Calculated properties

Compound; Symmetry; Case; Theory; Remark; Result
zirconium titanium oxide (ZrTiO4); P2_12_12, orthorhombic; interstitial Li atom (Li_i); r2SCAN, against HSE06's band edges; -; "donor ionisation energy (EC − ED) 0.50 eV; deepest defect level measured from the nearest band edge 0.50 eV"
Mg3Te2Se; Cc, monoclinic; interstitial Ga atom (Ga_i); r2SCAN+rVV10, against HSE06's band edges; -; "donor ionisation energy (EC − ED) 0.54 eV; acceptor ionization energy ΔEA from the valence band edge 2.88 eV; deepest defect level measured from the nearest band edge 0.54 eV"
zinc blende MgSe; F-43m, cubic; Se-site Br (Br_Se); a hydrogen-like model (on r2SCAN+rVV10's band mass); a hydrogen-like estimate; "donor ionisation energy (EC − ED) 0.07 eV; deepest defect level measured from the nearest band edge 0.07 eV"
fergusonite LuNbO4; C2/c; Sn on Lu's site; r2SCAN, against HSE06's band edges; -; "donor ionisation energy (EC − ED) 1.63 eV; acceptor ionization energy ΔEA from the valence band edge 3.60 eV; deepest defect level measured from the nearest band edge 1.63 eV; defect-related photoluminescence (PL) peak energy 2.63 eV; classical capture barrier 2.07 eV"
β-GeS2; -; Ge-site vanadium; r2SCAN+rVV10, against HSE06's band edges; -; "donor ionisation energy (EC − ED) 2.58 eV; acceptor ionization energy ΔEA from the valence band edge 2.14 eV; deepest defect level measured from the nearest band edge 1.33 eV; defect-related photoluminescence (PL) peak energy 1.79 eV; classical capture barrier 2.34 eV"
BeGeN2; Pna21; interstitial O; r2SCAN, against HSE06's band edges; -; "donor ionisation energy (EC − ED) 3.69 eV; acceptor ionization energy ΔEA from the valence band edge 3.32 eV; deepest defect level measured from the nearest band edge 1.71 eV"
mercury beryllium telluride (Hg2BeTe3); Cmc2_1, orthorhombic; Te-site Sb (Sb_Te); r2SCAN+rVV10, against HSE06's band edges; -; "donor ionisation energy (EC − ED) 1.13 eV; acceptor ionization energy ΔEA from the valence band edge 0.09 eV; deepest defect level measured from the nearest band edge 0.09 eV"
indium telluride (In4Te3); Pnnm, orthorhombic; interstitial Mg atom (Mg_i); a hydrogen-like model (on r2SCAN+rVV10's band mass); a hydrogen-like estimate; "donor ionisation energy (EC − ED) 0.00 eV; deepest defect level measured from the nearest band edge 0.01 eV"
barium bismuth oxide (Ba2Bi2O5); P2_1/c, monoclinic; interstitial As atom (As_i); r2SCAN, against HSE06's band edges; -; "donor ionisation energy (EC − ED) 0.56 eV; acceptor ionization energy ΔEA from the valence band edge 2.38 eV; deepest defect level measured from the nearest band edge 1.24 eV"
strontium indium oxide (SrIn2O4); Pnma, orthorhombic; In-site Pt (Pt_In); r2SCAN, against HSE06's band edges; -; "donor ionisation energy (EC − ED) 1.03 eV; deepest defect level measured from the nearest band edge 1.03 eV"
Ag2ZnIn2S5; Cm; interstitial Cu; a hydrogen-like model (on r2SCAN's band mass); a hydrogen-like estimate; "donor ionisation energy (EC − ED) 0.02 eV; deepest defect level measured from the nearest band edge 0.02 eV"
Mg2SnGeN4; Pmn21; interstitial F; r2SCAN, against HSE06's band edges; -; "donor ionisation energy (EC − ED) 1.93 eV; acceptor ionization energy ΔEA from the valence band edge 0.80 eV; deepest defect level measured from the nearest band edge 0.80 eV"
rhombohedral C60 polymer (C); R-3m; Fe on C's site; r2SCAN+rVV10, against HSE06's band edges; -; "donor ionisation energy (EC − ED) 0.68 eV; deepest defect level measured from the nearest band edge 0.64 eV"
gallium aluminum nitride (GaAl3N4); Pm, monoclinic; Ga-site Pd (Pd_Ga); r2SCAN, against HSE06's band edges; -; "donor ionisation energy (EC − ED) 3.61 eV; acceptor ionization energy ΔEA from the valence band edge 2.66 eV; deepest defect level measured from the nearest band edge 2.27 eV; defect-related photoluminescence (PL) peak energy 2.19 eV; classical capture barrier 2.51 eV"
Cu2ZnGeTe3S; Cm, monoclinic; interstitial Cl atom (Cl_i); r2SCAN+rVV10, against HSE06's band edges; -; "donor ionisation energy (EC − ED) 0.17 eV; deepest defect level measured from the nearest band edge 0.17 eV"
NbSe2Cl2; P-1, triclinic; Se-site Ti (Ti_Se); r2SCAN+rVV10, against HSE06's band edges; -; "donor ionisation energy (EC − ED) 0.96 eV; acceptor ionization energy ΔEA from the valence band edge 1.44 eV; deepest defect level measured from the nearest band edge 0.92 eV"
pre-perovskite PbTiO3; I4/m; Fe on Ti's site; r2SCAN, against HSE06's band edges; -; "donor ionisation energy (EC − ED) 2.50 eV; acceptor ionization energy ΔEA from the valence band edge 1.15 eV"
orthorhombic YF3; Pnma, orthorhombic; interstitial Ag atom (Ag_i); r2SCAN, against HSE06's band edges; -; "donor ionisation energy (EC − ED) 3.04 eV; acceptor ionization energy ΔEA from the valence band edge 7.22 eV; deepest defect level measured from the nearest band edge 3.04 eV"
Cu2Al2Se3S; C2, monoclinic; S-site Si (Si_S); r2SCAN, against HSE06's band edges; -; "donor ionisation energy (EC − ED) 1.81 eV; acceptor ionization energy ΔEA from the valence band edge 1.29 eV; deepest defect level measured from the nearest band edge 1.17 eV; defect-related photoluminescence (PL) peak energy 1.14 eV; classical capture barrier 2.11 eV"
magnesium cadmium telluride (MgCd2Te3); Cc, monoclinic; interstitial Fe atom (Fe_i); r2SCAN+rVV10, against HSE06's band edges; -; "donor ionisation energy (EC − ED) 0.06 eV; deepest defect level measured from the nearest band edge 0.79 eV"
cadmium antimonide (CdSb2); I4_122, tetragonal; interstitial N atom (N_i); a hydrogen-like model (on r2SCAN+rVV10's band mass); a hydrogen-like estimate; donor ionisation energy (EC − ED) 0.00 eV
Mg2AsN3; Cmc2_1, orthorhombic; interstitial H atom (H_i); r2SCAN, against HSE06's band edges; -; "donor ionisation energy (EC − ED) 0.94 eV; deepest defect level measured from the nearest band edge 0.94 eV; acceptor ionization energy ΔEA from the valence band edge 3.17 eV; formation energy of interstitial H⁺ with the Fermi level at the valence band maximum -0.82 eV"
Ag2CdSiS4; Pmn2_1, orthorhombic; interstitial Li atom (Li_i); r2SCAN, against HSE06's band edges; -; "donor ionisation energy (EC − ED) 0.09 eV; acceptor ionization energy ΔEA from the valence band edge 2.11 eV; deepest defect level measured from the nearest band edge 0.09 eV"
Ag3NSeO3; R3c, rhombohedral; Ag-site Ni (Ni_Ag); r2SCAN, against HSE06's band edges; -; "donor ionisation energy (EC − ED) 0.39 eV; deepest defect level measured from the nearest band edge 0.39 eV"